## Sc-Ni-Ga compound Sc$_{3}$Ni$_{7}$Ga$_{2}$ [R$\bar{3}$m]
DFT (r2SCAN) results
bulk modulus: 154 GPa

## indium zinc sulfide [R3m]
r2SCAN+rVV10 results
bulk modulus: 52 GPa